TlYTe2 (space group No. 166) | HSE | calculated minimum direct band gap 1.92 eV | calculated band gap with SOC 0.90 eV
LaFeTeO6 (space group No. 149) | HSE | calculated minimum direct band gap 3.85 eV | density 5.71 g/cc | decomposition energy ΔEd (compound minus competing phases) -35 meV atom⁻¹